Calculations on a vanadium dopant on a Nb site (site 1 of 4) in Nb₆WIr (Amm2, #38) (1 out of 24) with r²SCAN+SOC yield a substitution energy of 0.17 eV.
With r2SCAN, we obtain for CsMoTeO₆ (P312, #149) a density of states within about 0.2 eV of the Fermi level of 0.196 states/eV per atom.
Calculations on the (1 0 0) facet of Cs₂RbI₃ (Immm, #71) (10.6 Å thin film) with r2SCAN yield an electron affinity of 1.28 eV.
With PBEsol, we obtain for Fe₅CoPd₂Ni₂ (P4/mmm, #123) an elastic constant C13 of 191.9 GPa, an elastic constant C33 of 269.6 GPa, an elastic constant C44 of 120.2 GPa, a largest spin moment on one atom of 2.884 μB and a Poisson's ratio (Hill average) of 0.334.
With r2SCAN, we obtain for the (1 0 0) facet of alpha-HoSF (7.5 Å thin film) (remark: doubtful: the cell isn't fully relaxed) a surface energy of -0.22 J/m².
Calculations on a neutral Mg vacancy (next to 2 Cu and 10 Mg) in Mg14CuAl (P-6m2) (48-atom cell, from the pure elements) with PBEsol (remark: doubtful) yield a formation energy of 0.73 eV.
Calculations on Li substituting for Cu (site 1 of 2) in Sr2Cu3O5 (Cmmm) (1 in 12) with GAM yield a density of states within about 0.4 eV of the Fermi level of 0.262 states/eV per atom.
Calculations on Eu₂Rh₂Al₈SiGe₃ (I4mm, #107) with r2SCAN yield a density of states within about 0.4 eV of the Fermi level of 0.485 states/eV per atom, a spin polarisation near the Fermi level of 57.58 % and a largest spin moment on one atom of 6.480 μB.